First-principles data

Formula & System & Functional & Remark & 0 K thermochemical threshold energy [eV] \\
\hline
gas-phase electron-impact dissociative ionization C₃F₆ + e⁻ → F⁺ + CF₃CFCF + 2e⁻ & parent molecule: hexafluoropropene & B2GP-PLYP-D3(BJ)//ωB97X-D3(BJ) & this method's mean absolute error is over its lab check's limit & 22.73 \\